DFT results

At the LAK on r²SCAN geometries level, a Ga atom (bonded to 5 O; 3.50 Å from the defect) at an O vacancy with two H 4.2 and 7.2 Å away (charge +2; as one H on metal and a hydroxyl; the missing O was bonded to 3 Ga; the metals nearest to the vacant site are Ga at 1.9 Å, Ga at 2.2 Å, Ga at 2.3 Å, Ga at 3.0 Å and Ga at 3.0 Å) in amorphous indium-gallium oxide (1:5 In:Ga) (remark: such values missed their lab check; a learned potential made the glass) shows a ⁷¹Ga quadrupole coupling constant (C_Q) of 16.1 MHz.

At the LAK on r²SCAN geometries level, a Ga atom (bonded to 4 O; 3.08 Å from the defect) at interstitial H (charge -1; as H on metal; nearest metals Ga at 1.5 Å, Ga at 2.6 Å, Ga at 2.8 Å, Ga at 3.1 Å and Zn at 3.1 Å) in amorphous gallium-zinc oxide (2:1 Ga:Zn) (remark: such values missed their lab check; a learned potential made the glass; usually not the lowest form at this charge; includes a lasting rearrangement of the glass) shows a ⁷¹Ga quadrupole coupling constant (C_Q) of -12.3 MHz.

According to LAK on r²SCAN geometries, a Ga atom (bonded to 5 O; 3.78 Å from the defect) at an O vacancy (charge 0; the missing O was bonded to 2 Ga and 1 Zn; nearest metals Ga at 1.6 Å, Zn at 1.7 Å, Ga at 2.2 Å, Ga at 2.6 Å and In at 3.3 Å) in In-Ga-Zn oxide (amorphous, 1:4:1 metal atomic ratio) (remark: such values missed their lab check; a learned potential made the glass) has a ⁷¹Ga quadrupole coupling constant (C_Q) of 14.8 MHz.

At the LAK on r²SCAN geometries level, a Ga atom (bonded to 5 O; 3.26 Å from the defect) at interstitial H (charge +1; as a hydroxyl; nearest metals Ga at 2.5 Å, Ga at 2.5 Å, Ga at 2.6 Å, Ga at 2.8 Å and Ga at 2.8 Å) in amorphous-phase Ga2O3 (remark: such values missed their lab check; a learned potential made the glass) shows a ⁷¹Ga quadrupole coupling constant (C_Q) of 18.1 MHz.

At the r²SCAN with semicore states level, a Ga atom (bonded to 4 O at 1.78 to 1.89 Å) (the lower in coupling of 2 such) in amorphous gallium-zinc oxide (1:1 Ga:Zn) (defect-free, quenched sample 4) (remark: such values missed their lab check; a learned potential made the glass) shows a ⁷¹Ga quadrupole coupling constant (C_Q) of -20.9 MHz.

At the r2SCAN level, a Ga atom (with a share of the trapped electrons; neighbours O at 1.87, 1.95 and 1.96 Å; nearest metal In at 3.06 Å; 1.57 Å from the defect) at an O vacancy (charge 0; the missing O was bonded to 3 In and 1 Ga; nearest metals Ga at 1.6 Å, In at 2.1 Å, In at 2.3 Å, In at 2.6 Å and In at 3.2 Å) in amorphous In-Ga oxide (In:Ga = 1:1) (remark: such values missed their lab check; a learned potential made the glass; the sign means little, as η is near 1) shows a ⁷¹Ga quadrupole coupling constant (C_Q) of 11.2 MHz and a quadrupolar asymmetry of 0.90.

At the r²SCAN with semicore states level, a Ga atom (bonded to 5 O at 1.87 to 1.97 Å) in amorphous gallium-zinc oxide (5:1 Ga:Zn) (defect-free, quenched sample 3) (remark: such values missed their lab check; a learned potential made the glass; the sign means little, as η is near 1) shows a ⁷¹Ga quadrupole coupling constant (C_Q) of 9.6 MHz.

At the LAK on r²SCAN geometries level, a Ga atom (bonded to 4 O; 3.22 Å from the defect) at interstitial H (charge +1; as a hydroxyl; nearest metals Zn at 2.3 Å, Zn at 2.4 Å, Ga at 2.6 Å, Zn at 2.7 Å and Zn at 3.1 Å) in amorphous gallium-zinc oxide (1:2 Ga:Zn) (remark: such values missed their lab check; a learned potential made the glass; includes a lasting rearrangement of the glass; the sign means little, as η is near 1) shows a ⁷¹Ga quadrupole coupling constant (C_Q) of -25.4 MHz.

According to r2SCAN, a Ga atom (bonded to 4 O; 3.82 Å from the defect) at an O vacancy holding one H (charge -1; as H on metal; the missing O was bonded to 1 In and 2 Ga; nearest metals Ga at 1.6 Å, In at 1.7 Å, Ga at 2.1 Å, Ga at 3.2 Å and Ga at 3.8 Å) in amorphous indium-gallium oxide (1:2 In:Ga) (remark: such values missed their lab check; a learned potential made the glass; metals trap two of the electrons, and in HSE06 such forms are almost never as stable as charge +1) has a ⁷¹Ga quadrupole coupling constant (C_Q) of -9.9 MHz and a quadrupolar asymmetry of 0.66.

According to r2SCAN, a Ga atom (bonded to 4 O; 3.30 Å from the defect) at an O vacancy (charge +2; the missing O was bonded to 2 Ga and 2 Zn; nearest metals Ga at 1.7 Å, Zn at 2.1 Å, Ga at 2.5 Å, Zn at 2.7 Å and Ga at 3.1 Å) in amorphous InGaZnO4 of low density (4.75 g/cm³) (remark: such values missed their lab check; a learned potential made the glass; includes a lasting rearrangement of the glass) has a ⁷¹Ga quadrupole coupling constant (C_Q) of 26.4 MHz and a quadrupolar asymmetry of 0.64.